First-principles data

MgSnO₂ (Pmm2, no. 25) (Pmm2 ordering, 75% unlike pairs) was studied in DFT (LDA), where its energy relative to the Imma ordering equals 14.33 meV per atom.